Computed values

formula  symmetry  case  method  remark  result  expt.
Hf3Pd4P3 (hafnium palladium phosphide)  Pnma  (001) face  r²SCAN  on (001), S next to Pd, H to Hf and Pd  dissociative chemisorption energy of H2S with fragments on neighbouring sites at the r²SCAN level -2.11 eV  -
Y6UO12 (yttrium uranium oxide)  R-3  (0001) face  r2SCAN+rVV10  -  E_vac − E_CBM (semilocal DFT) 4.21 eV; semilocal ionization energy 6.35 eV  -
HfZr2C2  Fddd  (100) surface  r²SCAN  -  surface energy σ 1.95 J m-2  -
Ru-Pt-Ga compound Ru5PtGa6  Immm  -  RPBE  -  H adsorption energy (RPBE) -0.35 eV  -
grossular garnet Ca3Al2Si3O12  -  -  HSE06  -  calculated band gap 7.06 eV  -
Ba3Co10O17 (barium cobalt oxide)  R-3m  -  r²SCAN  -  elongation of the Wulff shape 1; equilibrium crystal shape (ECS) flatness 1.48; average surface energy γ_avg of the Wulff particle 1.07 J m-2; E_form (5 nm NP) -1.557 eV/atom  -
Cu2HfSe3 (copper hafnium selenide)  C2/m  -  an optimally tuned hybrid (PBE-based)  -  SR exact-exchange weight from optimal tuning 31.0 %; spread Ω of the Wannier function used in the optimal tuning 2.51 Å²  -
τ-MnAl  P4/mmm  -  r²SCAN  -  crystal density 4.90 g/cm3; decomposition energy (negative if stable) -66 meV/atom; energy of cohesion 3.73 eV/atom; DOS at the Fermi level 0.36 per eV per atom  MnAl (τ (L1_0), P4/mmm): density = 5.2 g/cm³
Sr2Ir3O8 (strontium iridium oxide)  C2/m  double counting: following, kelvin: 600  r2SCAN+DMFT at 600 K  -  relative DMFT spectral weight of the magnetic ions at the poorer gap edge (taken as 0 for no gap or a gap set by a wide band) 0.00 %  -
Ba3In2O6 (barium indium oxide)  I4/mmm  -  r²SCAN  -  elongation of the Wulff shape 1; equilibrium crystal shape (ECS) flatness 1.1; area fraction of the dominant facet family in the Wulff shape 49 %; average surface energy γ_avg of the Wulff particle 0.77 J m-2; E_form (5 nm NP) -2.302 eV/atom; sphericity of the Wulff shape 0.90  -
AgZn2InTe4 (silver zinc indium telluride)  I-42m  -  HSE06 with spin-orbit coupling where it matters, averaged at 300 K, over all directions  -  ⟨mh*⟩ (HSE06) 0.44 m_e  -
Cu3AsTe4  I-42m  (211) surface  r2SCAN+rVV10  -  surface energy σ 0.47 J m-2  -
Mo16Ni31Os  Fmm2  -  r²SCAN  -  crystal density 10.12 g/cm3; decomposition energy (negative if stable) 14 meV/atom; energy of cohesion 5.08 eV/atom; DOS at the Fermi level 0.68 per eV per atom  -
Ti8CN7 (111) surface  Fm-3m  -  r²SCAN  on the first side of (111), next to Ti  NH3 dissociation barrier relative to the adsorbed molecule at the r2SCAN level 0.09 eV; energy of the NH3 dissociation transition state with the r2SCAN functional -1.368 eV; dissociative chemisorption energy of NH3 with fragments on neighbouring sites at the r²SCAN level -3.94 eV  -
Hf8Zr7WO32 (hafnium zirconium tungsten oxide)  P1  -  r²SCAN  -  bulk modulus B 222 GPa  -
tetragonal TlInSe2  I4/mcm  -  r2SCAN+rVV10  -  magnetic moment 0.00 μ_B/atom  -
D8m W5Si3 (111) surface  -  -  r2SCAN+rVV10  -  E_vac − EF 4.64 eV  -
AgIn3Sb2Te2  P-4m2  -  the study of doping limits (r2SCAN+rVV10, against HSE06's band edges)  -  n-type doping limit (E_CBM − EF) -0.27 eV; p-type doping limit relative to the valence band maximum 0.18 eV; doping limit (lesser of n-type and p-type) -0.27 eV  -
Tb-Dy compound TbDy  P-6m2  (0001) face  RPBE  -  N adsorption energy (RPBE) -2.59 eV  -
Nb2W3  I4/mmm  -  r²SCAN  -  magnetic moment 0.00 μ_B/atom  -
Na2CuP  Cmcm  -  r²SCAN  -  shear modulus μ 23 GPa; elastic modulus (E) 58 GPa  -
SrCO  I4mm  -  r²SCAN  -  crystal density 3.94 g/cm3; energy of cohesion 4.95 eV/atom  -
layered perovskite K2ZnF4  -  -  r2SCAN+rVV10  -  crystal density 3.47 g/cm3; decomposition energy (negative if stable) -3 meV/atom; energy of cohesion 3.92 eV/atom  -
Y3Zr(PO4)4  P1  -  r²SCAN  -  heat of formation -3.13 eV/atom  -